{"compound": "CO₂ (carbon dioxide)", "space_group": "Pnma, no. 62", "system": "at 1 gigapascals", "method": "r2SCAN", "directionally averaged hole effective mass (harmonic mean) [mₑ]": 3.758}
{"compound": "C₁₂H₁₆CdN₂Se₈", "space_group": "C2/m, no. 12", "method": "r²SCAN+D3(BJ)-ATM", "directionally averaged hole effective mass (harmonic mean) [mₑ]": 1.766}
{"compound": "hexagonal lanthanum sesquioxide", "space_group": "P3̄m1, no. 164", "system": "uniaxially strained by +2% along [112̄0]", "method": "PBEsol", "remark": "doubtful", "directionally averaged hole effective mass (harmonic mean) [mₑ]": 1.485}
{"compound": "SiGe", "space_group": "I-4", "method": "AM05", "directionally averaged hole effective mass (harmonic mean) [mₑ]": 0.149}
{"compound": "KNaSr₂Cl₆", "space_group": "R3, no. 146", "method": "r2SCAN", "remark": "doubtful", "directionally averaged hole effective mass (harmonic mean) [mₑ]": 1.758}
{"compound": "CaHOBr", "space_group": "P6₃mc, no. 186", "method": "LDA", "directionally averaged hole effective mass (harmonic mean) [mₑ]": 0.979}
{"compound": "C₃₀H₁₂O₄", "space_group": "P1̄, no. 2", "system": "at 4 gigapascals", "method": "r²SCAN+D3(BJ)", "directionally averaged hole effective mass (harmonic mean) [mₑ]": 1.165}
{"compound": "baddeleyite-type TiO2", "space_group": "P21/c", "system": "+3% uniaxial strain along [010], other dimensions held", "experiment": "unstrained TiO2 (anatase, I41/amd): hole mass 0.8 m_e (298 K)", "method": "GLLB-SC", "directionally averaged hole effective mass (harmonic mean) [mₑ]": 1.238}
{"compound": "monoclinic yttrium sesquioxide", "system": "(010)-plane biaxial strain: +1.5%", "method": "PBEsol", "directionally averaged hole effective mass (harmonic mean) [mₑ]": 1.284, "E_strain [meV per atom]": 4.578, "⟨σ∥⟩ (tension positive) [GPa]": 3.771}
{"compound": "CaLi₄P₂", "space_group": "R3̄m, no. 166", "method": "r2SCAN", "directionally averaged hole effective mass (harmonic mean) [mₑ]": 0.448}
{"compound": "Ba₂YAgO₄", "space_group": "P4/mmm, no. 123", "method": "PBEsol", "directionally averaged hole effective mass (harmonic mean) [mₑ]": 0.811}
{"compound": "ZrSn₂S₄Se₂", "space_group": "Cm, no. 8", "system": "under uniaxial strain of +2.4% in the [010] direction, other dimensions fixed", "method": "rev-vdW-DF2", "directionally averaged hole effective mass (harmonic mean) [mₑ]": 0.669, "E_strain [meV per atom]": 4.659, "uniaxial stress (tension positive) [GPa]": 2.585}
{"compound": "BaLa₂O₄", "space_group": "Cmcm, no. 63", "system": "under uniaxial strain of +1.5% in the [100] direction, other dimensions fixed", "method": "vdW-DF2", "remark": "doubtful", "directionally averaged hole effective mass (harmonic mean) [mₑ]": 1.895}
{"compound": "CaGaAsO", "space_group": "P6₃mc, no. 186", "system": "[0001]–[11̄00] shear strain: +1.5%", "method": "LDA", "directionally averaged hole effective mass (harmonic mean) [mₑ]": 0.194}
{"compound": "C₁₀ZnMn₂O₁₀", "space_group": "P1̄, no. 2", "method": "r²SCAN+rVV10", "directionally averaged hole effective mass (harmonic mean) [mₑ]": 4.258}
{"compound": "C₁₀H₄Br₄N₂", "space_group": "Cc, no. 9", "system": "at 6 gigapascals", "method": "r²SCAN+D3(BJ)", "remark": "doubtful", "directionally averaged hole effective mass (harmonic mean) [mₑ]": 2.063}
{"compound": "BaSrScNbO₆", "space_group": "R3, no. 146", "method": "HSE06", "remark": "doubtful: two programs disagree under PBEsol", "directionally averaged hole effective mass (harmonic mean) [mₑ]": 2.272}
{"compound": "NaMg2AlSeS3", "space_group": "Cm", "system": "+2% biaxial strain in the (010) plane, other dimensions held", "method": "HSE06", "remark": "doubtful", "directionally averaged hole effective mass (harmonic mean) [mₑ]": 1.891}
{"compound": "K₄TaNb₃N₈", "space_group": "P4̄, no. 81", "method": "PBEsol", "directionally averaged hole effective mass (harmonic mean) [mₑ]": 0.962, "median ħω of optical transitions [eV]": 4.664}
{"compound": "CsAuZnSe₂", "space_group": "Cmme, no. 67", "method": "r²SCAN+D4", "directionally averaged hole effective mass (harmonic mean) [mₑ]": 0.699}
{"compound": "BaPbZr2O6", "space_group": "Amm2", "method": "PBEsol", "directionally averaged hole effective mass (harmonic mean) [mₑ]": 0.819, "arithmetic mean of the Voigt and Reuss shear moduli [GPa]": 71.74, "Young's modulus E in the Hill approximation [GPa]": 184.1, "VRH Poisson's ratio": 0.283, "polycrystalline longitudinal sound velocity [km s⁻¹]": 5.772}
{"compound": "ScSbSe₃", "space_group": "P2₁/m, no. 11", "system": "(001)-plane biaxial strain: +1.6%", "method": "rVV10", "directionally averaged hole effective mass (harmonic mean) [mₑ]": 0.531, "E_strain [meV per atom]": 3.627, "⟨σ∥⟩ (tension positive) [GPa]": 1.311}
{"compound": "CAuClSe", "space_group": "Cmcm", "system": "-0.5% biaxial strain in the (010) plane", "method": "r²SCAN+rVV10", "directionally averaged hole effective mass (harmonic mean) [mₑ]": 1.189}
{"compound": "CsRbK₂Sr₄Bi₄", "space_group": "I4mm, no. 107", "system": "(001)-plane biaxial strain: +1.6%", "method": "r2SCAN", "directionally averaged hole effective mass (harmonic mean) [mₑ]": 0.787, "median ħω of optical transitions [eV]": 3.295, "E_strain [meV per atom]": 1.509, "⟨σ∥⟩ (tension positive) [GPa]": 0.330}